Calculated properties

Task: estimate the r2SCAN meta-GGA result for a Ga atom (bonded to 4 O; 3.96 Å from the defect) at an O vacancy holding one H (charge -1; as H on metal; the missing O was bonded to 3 In and 1 Ga; nearest metals Ga at 2.0 Å, In at 2.3 Å, In at 2.3 Å, In at 2.4 Å and Ga at 2.8 Å) in amorphous oxide with a metal composition of In:Ga:Zn = 2:3:1 (remark: not checked against measurements; a learned potential made the glass; it may ionize in a larger cell; metals trap two of the electrons, and in HSE06 such forms are almost never as stable as charge +1; includes a lasting rearrangement of the glass; without the cell's charged background, about 0.2 eV higher per unit of positive charge; with the core hole its sign may differ).
Answer: initial-state chemical shift of the Ga 1s binding energy from its mean in the defect-free film -0.05 eV and ΔE_B(Ga 1s, initial state) with respect to the same site in the defect-free cell -0.13 eV

Q: What does HSE06 on r2SCAN+rVV10 geometries give for (Mg, Hf)-codoped w-AlN with Mg on 16.7% and Hf on 16.7% of cation sites (Al₃₂Mg₈Hf₈N₄₈ SQS (one configuration), (0001) film strained biaxially by -2%, homogeneous +P to -P or reverse switching through the layered hexagonal structure) (remark: not checked against measurements)?
A: The polarisation switching barrier is 401.1 meV per formula unit.

Task: estimate the r2SCAN+rVV10 result for (Zn, Zr)-codoped w-GaN with Zn on 8.33% and Zr on 8.33% of cation sites (Ga₄₀Zn₄Zr₄N₄₈ SQS (one configuration), (0001) film strained biaxially by 0%, homogeneous +P to -P or reverse switching through the layered hexagonal structure).
Answer: transition-state cell volume normalised by the number of cation sites 22.59 Å³, c/a ratio at the saddle point 1.557 and calculated E_gap (at the transition state) 1.94 eV

Task: estimate the r2SCAN meta-GGA result for interstitial H near the orthorhombic Hf₀.₅Zr₀.₅O₂(100)/amorphous Al₂O₃ interface (1.4 Å from interface 1 in a-Al₂O₃, bonded to 1 O for q = +1 and to 1 Hf + 1 Zr for q = -1) (remark: one site in one model; its depth differs with its charge; the same calculation in HSE06 missed its lab check).
Answer: ε(+1/-1) above the valence band of orthorhombic-phase Hf₀.₅Zr₀.₅O₂ 3.43 eV

Q: What does r2SCAN+rVV10//rev-vdW-DF2 give for CoCl₂* dissociation into CoCl* and Cl* on Si-terminated CoSi₂(111) with 5.4 preadsorbed Co atoms per nm² (lateral cell area: 1.12 nm²) (remark: the same calculation in rev-vdW-DF2 missed its lab check on clean surfaces' barriers)?
A: The E_a from the adsorbed reactant is 0.59 eV, the apparent activation barrier, referenced to the gas-phase reactant is -3.25 eV and the TS energy shift, covered minus clean surface, gas-referenced is -0.56 eV.

Q: What does ωB97M-V/C-PCM//B3LYP-D4 give for the aqueous-phase reaction of HF with SiH(SiH₃)₂-SiH₃ (Si cluster model) that breaks the Si-Si bond (1 extra explicit H2O, etchant concentration 1 mol/L, stepwise via adduct) (remark: this method missed its lab check)?
A: The reactant-complex free energy at 25 °C, referenced to the free reactants is 32.1 kJ mol⁻¹, the Gibbs energy of activation for TS1 measured from the separated reactants (Si-F formation and H transfer, 25 °C) is 183.2 kJ mol⁻¹, the ΔG_IM relative to the sum of the isolated reactants (adduct intermediate, T = 25 °C) is 176.3 kJ mol⁻¹, the G_rel(TS2) for Si-Si scission and H transfer (T = 25 °C, isolated reactants = 0) is 187.0 kJ mol⁻¹ and the G(product complex) − G(separated reactants) at 25 °C is -46.1 kJ mol⁻¹.

Q: What does r2SCAN+rVV10 give for Si:Hf₀.₇₅Zr₀.₂₅O₂ in the non-polar Pbcn phase, 3.12% Si on cation sites (relaxed lattice parameters and positions (zero stress), one Hf₂₃Zr₈SiO₆₄ SQS, no configurational averaging)?
A: The ECN(Si) is 5.8, the mean bond distance of Si to its bonded neighbours is 1.835 angstrom, the ECN(Hf) is 5.8, the mean bond distance of Hf to its bonded neighbours is 2.079 angstrom, the ECN(Zr) is 5.8 and the mean bond distance of Zr to its bonded neighbours is 2.095 angstrom.

Task: estimate the r2SCAN with half a core hole result for the O atom (of those within 4 Å) whose 1s level changes most at an O vacancy (charge +2) in amorphous oxide with a metal composition of In:Ga:Zn = 3:1:1 (remark: such values missed their lab check; a learned potential made the glass; some sites aren't minima in HSE06; some sites include a lasting rearrangement of the glass).
Answer: mean O K-edge absorption onset over the 4 sites bonded to 3 In (cross-section threshold 0.25 Mb, 1 eV broadening, calibrated to the measured ZnO peak) 531.07 eV, mean O K-edge absorption onset over the 4 sites bonded to 4 In (cross-section threshold 0.25 Mb, 1 eV broadening, calibrated to the measured ZnO peak) 530.96 eV, mean O K-edge absorption onset over the 5 sites bonded to 1 In, 1 Ga and 1 Zn (cross-section threshold 0.25 Mb, 1 eV broadening, calibrated to the measured ZnO peak) 531.44 eV, mean O K-edge centroid energy for 34 sites (528–548 eV window, 1 eV broadening, calibrated against the experimental ZnO peak) 538.52 eV, centre of gravity of the oxygen K-edge X-ray absorption from 528 to 548 eV, with 1 eV broadening and the energy scale set by the measured ZnO peak, smallest of 34 site values 537.78 eV and highest of 34 site-resolved oxygen K-edge absorption centroids (taken from 528 to 548 eV, spectra broadened by 1 eV and calibrated to the experimental ZnO peak) 539.11 eV

Q: What does DD-PBE0 give for amorphous indium zinc oxide (1:5 In:Zn) with one O replaced by Cl (site average) (remark: a learned potential made the glass; not checked against measurements; some sites trap no further electrons; some of its traps are shallow in r2SCAN, and may ionise in a larger cell)?
A: The (1+/1−) thermodynamic transition level below the conduction band edge is -0.87 eV.

Task: estimate the rev-vdW-DF2 result for adsorbed SiH₂Cl on the Ni-terminated δ-phase Ni₂Si(100) slab (lattice parameters b < a < c) with a preadsorbed Si coverage of 13.4 nm⁻² (lateral cell area: 1.05 nm²) (remark: the surface itself rearranges).
Answer: total net Bader charge summed over the adsorbate atoms -0.06 e, adsorption-induced work function change -0.15 eV and highest-frequency harmonic mode of the adsorbate 2158 1/cm

Task: estimate the r2SCAN+rVV10 result for the etch step (*Si)2(*SiF)SiF + F(g) → (*Si)2SiF2 + *SiF• (F• breaking the Si-Si dimer bond; biaxially strained by +2%) on Si(100)-(2×1), with one F on each dimer atom (1.23 nm² cell).
Answer: length of the newly formed Si-F bond in the product 1.61 angstrom

Q: What does binary-encounter-Bethe (BEB) theory on G0W0 levels//ωB97X-D3(BJ) give for gaseous GaMe3(AsH3) (name: (arsine)trimethylgallium) (remark: this method missed its lab check)?
A: The maximum total electron-impact ionization cross section is 18.9 Å².